Calculated properties

Within r2SCAN, an added oxygen atom in amorphous Ni50Ta50 (single configuration, highest saddle point along the easiest infinite (percolating) pathway, Ni/Ta/Ta neighbours at 1.94/1.98/2.00 Å, no zero-point correction) (remark: not checked against measurements; for H in metallic glasses such barriers are mostly above the measured ones; a learned potential made the glass) is found to have an overall activation barrier per atom for permeation from triplet O2 in the gas phase of -1.98 eV and a diffusion activation energy of 1.93 eV.

An O atom (bonded to 1 In and 3 Zn; 2.90 Å from the defect) at an O vacancy (charge 0; the missing O was bonded to 4 Zn; nearest metals Zn at 1.6 Å, Zn at 1.7 Å, Zn at 1.8 Å, Zn at 2.4 Å and Zn at 3.4 Å) in amorphous indium zinc oxide with an atomic In:Zn ratio of 1:2 was studied in HSE06 on r2SCAN geometries (remark: such values missed their lab check; a learned potential made the glass), where its C_Q(¹⁷O) equals 2.10 MHz.